{"compound": "m-HfO₂", "system": "Sn-Mg pair (SnHf–MgHf), charge -1, spin 1/2, about C1 symmetry, nucleus: Hf with 7 O at 2.03 to 2.21 Å, 2.17 Å from the atom with the most spin", "method": "PBEsol on HSE06 geometries", "remark": "this charge is never the stable one", "local spin population from Voronoi analysis [electrons]": -0.011}
{"compound": "4H-SiC", "system": "Ti-P pair (TiSi–PSi), 4H polytype, charge 0, spin 1/2, on the quasi-cubic site of Si and the quasi-cubic site of Si, about C1 symmetry, nucleus: Si with 4 C at 1.85 to 1.91 Å, 3.17 Å from the atom with the most spin", "method": "HSE", "local spin population from Voronoi analysis [electrons]": 0.011, "site-projected net spin of s character (PAW sphere) [electrons]": 0.003, "PAW-sphere p spin population of the atom [electrons]": 0.003, "d-projected spin magnetization within the atom's PAW sphere [electrons]": 0.001}